## trigonal Y2ZrN3 in No. 164
DFT-r2SCAN results
phonon-limited resistivity at 300 K along the most conductive direction (r2SCAN, with any spin-orbit correction): 17.89 uOhm cm

## monoclinic Ba5YO6 in No. 12
DFT-r2SCAN results
phonon-limited resistivity at 300 K along the most conductive direction (r2SCAN, with any spin-orbit correction): 39.55 uOhm cm

## orthorhombic SrAg in No. 62
DFT-r2SCAN results
phonon-limited resistivity at 300 K along the most conductive direction (r2SCAN, with any spin-orbit correction): 14.96 uOhm cm

## α-ThSi2-type lanthanum disilicide
DFT-r2SCAN results
phonon-limited resistivity at 300 K along the most conductive direction (r2SCAN, with any spin-orbit correction): 22.04 uOhm cm

## fluorite-type CoSi2 in Fm-3m
DFT-r2SCAN results
phonon-limited resistivity at 300 K along the most conductive direction (r2SCAN, with any spin-orbit correction): 9.01 uOhm cm

## orthorhombic lanthanum monogermanide (LaGe) in No. 63
DFT-r2SCAN results
phonon-limited resistivity at 300 K along the most conductive direction (r2SCAN, with any spin-orbit correction): 54.49 uOhm cm

## cubic Ti3Ga2N in No. 213
DFT-r2SCAN results
phonon-limited resistivity at 300 K along the most conductive direction (r2SCAN, with any spin-orbit correction): 71.57 uOhm cm

## tetragonal Rh2NbGa in No. 139
DFT-r2SCAN results
phonon-limited resistivity at 300 K along the most conductive direction (r2SCAN, with any spin-orbit correction): 16.13 uOhm cm

## Sc2TiN2 in Immm
DFT-r2SCAN results
phonon-limited resistivity at 300 K along the most conductive direction (r2SCAN, with any spin-orbit correction): 21.92 uOhm cm

## orthorhombic Ti2Nb3B6 in No. 65
DFT-r2SCAN results
phonon-limited resistivity at 300 K along the most conductive direction (r2SCAN, with any spin-orbit correction): 8.08 uOhm cm

## orthorhombic Dy2CuS in No. 63
DFT-r2SCAN results
phonon-limited resistivity at 300 K along the most conductive direction (r2SCAN, with any spin-orbit correction): 26.80 uOhm cm

## orthorhombic LaYPd4 in No. 63
DFT-r2SCAN results
phonon-limited resistivity at 300 K along the most conductive direction (r2SCAN, with any spin-orbit correction): 15.84 uOhm cm